First-principles data

With PBEsol, we obtain for a Pb(Ga) center in Ga2TiHf2 (#127) (1/12 substitution) (remark: doubtful: the cells may be in different spin or electronic states, so their differences needn't come from the stated change) a degree of spin polarisation around EF of -0.22 %, a total magnetization of the cell of 2.053 Bohr magnetons and a maximum local spin moment of 0.522 Bohr magnetons.
With r2SCAN, we obtain for the (10-11) surface of Co2Ir3 (#166) (film thickness 4.6 Å) a degree of spin polarisation around EF of -10.04 % and a maximum local spin moment of 2.231 Bohr magnetons.